Simulation summary

| crystal | symmetry | system | theory | workfunction [eV] | experiment |
|---|---|---|---|---|---|
| Ti6In2O | C2/m | (001) surface, ending in half a plane of O over Ti3In | r2SCAN | 4.35 | - |
| δ-Ni5Ga3(0 1 0) slab | - | Ga termination above 2 Ni | r2SCAN | 4.65 | - |
| Cu1 Ni1 Sb2(0001) slab | P-3m1, No. 164 | Sb termination above Ni | r2SCAN | 4.57 | - |
| As1 Ca1 Pt1(0 0 1) slab | I4_1md, No. 109 | Ca termination above As, Pt, Ca, As, Pt, Ca, As and Pt | r2SCAN | 2.24 | - |
| In1 N1 Zr3(0 0 1) slab | Cmcm, No. 63 | ZrIn termination above Zr | r2SCAN | 3.97 | - |
| Ca2 Ga1 Pd2(0 0 1) slab | C2/c, No. 15 | a half-occupied layer of Ga termination above Ca | r2SCAN | 3.03 | - |
| O6 Sr2 Ta1 Zr1(2 0 -1) slab | C2/m, No. 12 | a half-occupied layer of Zr termination above 2 O | r2SCAN | 2.49 | - |
| Nb10Si6C | P-31m | (0001) surface, ending in 2 Nb over Nb3Si3 | r2SCAN | 3.10 | - |
| Co1 Ir4(1 1 0) slab | I4/m, No. 87 | a half-occupied layer of Co termination above Ir | r2SCAN | 4.69 | - |
| Ga3 Mg9 Sr1(0 2 1) slab | C2/m, No. 12 | Mg termination above Mg and MgGa3 | r2SCAN | 3.49 | - |
| Co2 Fe1 Ge2(1 0 0) slab | Pmma, No. 51 | a half-occupied layer of CoGe2 termination above FeCo | r2SCAN | 4.48 | - |
| Au1 Pr1 Sb2(0 0 1) slab | P4/nmm, No. 129 | Pr termination above Sb | r2SCAN+rVV10 | 3.04 | - |
| TmZn | Pm-3m | (111) surface, ending in Tm over Zn | r2SCAN | 2.59 | - |
| Cu3 Ni1(1 0 0) slab | Pm-3m, No. 221 | 2 Cu termination above NiCu | r2SCAN | 4.65 | - |
| UCu4Ag | F-43m | (111) surface, ending in half a plane of Ag over Cu | r2SCAN | 3.92 | - |
| K2NiF4-type Ba2RuO4 | I4/mmm | (101) surface, ending in Ba over O | r2SCAN | 1.86 | - |
| C3 Ti3 V1(0 1 0) slab | Cmcm, No. 63 | V termination above Ti2C3 | r2SCAN | 4.16 | - |
| orthorhombic MoRuP(0 0 1) slab | - | Mo termination above P | r2SCAN | 4.39 | - |
| MnFe3Si4 | R3 | (11-20) surface, ending in Si over FeSi | r2SCAN | 4.94 | - |
| WB4 (tungsten tetraboride) | P6_3/mmc, No. 194 | (0001) face, B termination above B and W | r2SCAN | 4.87 | - |
| Al5 Co6 Ga1(0 0 1) slab | Cmmm, No. 65 | a half-occupied layer of GaAl2 termination above 3 Co | r2SCAN | 4.37 | - |
| Al4 Ce1 Ni1(0 1 0) slab | Cmcm, No. 63 | 2 Al termination above Al | r2SCAN | 4.20 | - |
| YB12 (yttrium dodecaboride) | Fm-3m, No. 225 | (1 1 0) face, a half-occupied layer of YB2 termination above 5 B | r2SCAN | 3.58 | YB12 (Fm-3m): work function 4.59 eV (298 K) |
| Co3 Mn4(10-11) slab | R-3, No. 148 | Mn termination above Mn and Co | r2SCAN | 4.01 | - |
| C4 Cr4 Y1(1 1 0) slab | I4/m, No. 87 | C termination above Cr | r2SCAN | 5.04 | - |
| Al1 Fe6 Si1(1 0 0) slab | P4/mmm, No. 123 | Fe2AlSi termination above 4 Fe | r2SCAN | 4.60 | - |
| Sb1 Sc5 Se5(2 0 -1) slab | C2/m, No. 12 | Sc2Se3 termination above Sc3SbSe2 | r2SCAN | 3.61 | - |
| half-Heusler MgCuBi | F-43m | (111) surface, ending in Mg over Cu | r2SCAN | 3.69 | - |
| Ba4 Si23(1 0 0) slab | Pm-3n, No. 223 | 2 Si termination above 4 Si | r2SCAN | 4.14 | - |
| Ca8Ga2Al | C2/m | (010) surface, ending in Ca8Ga2Al over Ca8Ga2Al | r2SCAN | 3.12 | - |
| C1 N7 Ta8(1 1 1) slab | Fm-3m, No. 225 | 3 N (out of 4 N) termination above 4 Ta | r2SCAN | 5.31 | - |
| Fe1 O6 Sb2(1 1 0) slab | P4_2/mnm, No. 136 | 3 O termination above Fe2Sb4O6 | r2SCAN | 5.71 | - |